First-principles data

triclinic CuMo2O8Y (#2)
functional: PBEsol
mean electron effective mass: 1.34 m_e

tetragonal GaIrLa2Sb (#123)
functional: r²SCAN+rVV10
formation energy: -0.91 eV/atom

rhombohedral As4B5In2P3 (#160)
functional: LDA
volume: 15.6 Å³/atom

trigonal Al5AsInSb5 (#156)
functional: PET-MAD-S 1.6 (machine-learned potential)
volume: 29.3 Å³/atom

trigonal AlAs2Ga (#156)
functional: PET-OMAD-S (machine-learned potential)
volume: 22.8 Å³/atom

KNaNb2O6 (Pm), -2.25% biaxial strain in the (001) plane
functional: r2SCAN
energy relative to the unstrained cell: 8.352 meV/atom
mean in-plane stress, positive in tension: -4.492 GPa

tetragonal AgAuHf (#107)
functional: HSE06
remark: doubtful: it includes the strain energy of another functional's geometry
formation energy: -0.29 eV/atom

tetragonal CoGe3Ni2 (#123)
functional: HSE06
volume: 12.5 Å³/atom

tetragonal ScSn2Zr3 (#115)
functional: MACE-MPA-0 (machine-learned potential)
shear modulus (Hill average): 33.06 GPa
Young's modulus (Hill average): 87.72 GPa
elastic constant C11: 100.9 GPa
elastic constant C12: 82.83 GPa
elastic constant C13: 61.69 GPa
elastic constant C33: 146.8 GPa

tetragonal Cu4MnSe4 (#121)
functional: r2SCAN
formation energy: -0.35 eV/atom

tetragonal AgBeNaSe4Si (#82)
functional: PET-OMat-S (machine-learned potential)
formation energy: -0.60 eV/atom

monoclinic cadmium cyanamide (#12)
functional: HSE06+BSE
refractive index at 589 nm with excitons: 2.191

cubic cesium aluminum hydride (#216)
functional: PET-OMAD-S (machine-learned potential)
lowest optical phonon at the zone centre (negative if imaginary): 101.7 cm⁻¹

monoclinic GeLi2SeTe (#11)
functional: revM06
calculated band gap: 2.99 eV

orthorhombic CTa2Zr (#65)
functional: HSE06
volume: 16.2 Å³/atom

tetragonal LiNaO4Te (#82), under uniaxial strain of +2.4% in the [110] direction
functional: B3LYP
remark: without LO-TO splitting
highest zone-center phonon frequency: 786 cm-1

antiperovskite tetramanganese nitride, at a pressure of 3 GPa
functional: MACE-MPA-0 (machine-learned potential)
lowest optical phonon at the zone centre (negative if imaginary): 126.1 cm⁻¹

cubic Cu3Li (#221)
functional: HSE06
volume: 12.2 Å³/atom

rhombohedral Ca2CdO6W (#146)
functional: r²SCAN+D3(BJ)-ATM
mean electron effective mass: 1.33 m_e

tetragonal Co5SbTe2 (#139)
functional: SOGGA
density of states within about 0.2 eV of the Fermi level: 1.472 states/eV per atom

monoclinic OsRuSb4 (#10)
functional: PBEsol
bulk modulus: 138 GPa

L21 Co2SnTi
functional: r2SCAN
remark: without LO-TO splitting
highest zone-center phonon frequency: 232 cm-1

AlB6N4P3 (R3m), +3% biaxial strain in the (0001) plane
functional: vdW-DF-cx
calculated smallest direct gap: 0.739 eV

tetragonal CdO4PRb (#82)
functional: WC
formation energy: -1.97 eV/atom

tetragonal AlAsIn2P2 (#119), under biaxial strain of +1.6% in the (001) plane, other dimensions fixed
functional: PBEsol
energy relative to the unstrained cell: 5.763 meV/atom
mean in-plane stress, positive in tension: 2.308 GPa

rhombohedral AsLaSSr (#160), under +5.4% shear between [11-20] and [0001]
functional: r²SCAN+D3(BJ)-ATM
remark: doubtful
mean electronic relative permittivity: 7.631
long-wavelength refractive index (mean over directions): 2.762

rhombohedral Hg5Se3Te2 (#160)
functional: r2SCAN
density: 7.784 g/cm³
mean distance to the nearest neighbour: 2.707 Å
lattice constant a: 4.486 Å
lattice constant c: 54.90 Å
mean distance from the Hg site to its 4 nearest neighbours: 2.748 Å

rhombohedral S2Se4Zr3 (#146), at a pressure of 1 GPa
functional: r²SCAN+D3(BJ)
lattice constant a: 6.457 Å
lattice constant c: 17.89 Å
density: 5.042 g/cm³
mean distance to the nearest neighbour: 2.610 Å
shortest distance from Zr to its first shell of neighbours: 2.554 Å
longest distance from Zr to its first shell of neighbours: 2.689 Å

orthorhombic Al2GaInP4 (#38), +1% isotropic strain within the (001) plane
functional: HSEsol
calculated smallest direct gap: 2.088 eV

orthorhombic BaO3 (#41), at a pressure of 10 GPa
functional: PBEsol
lowest optical phonon at the zone centre (negative if imaginary): -59.48 cm⁻¹
mean electronic relative permittivity: 3.527
long-wavelength refractive index (mean over directions): 1.878

monoclinic AsISe2Sr4 (#10)
functional: PET-OMat-S+D3(BJ) (machine-learned potential)
elastic Debye temperature: 234.8 K

monoclinic As2BaO8Zr (#12)
functional: rev-vdW-DF2
remark: doubtful: it includes the strain energy of another functional's geometry
formation energy: -2.30 eV/atom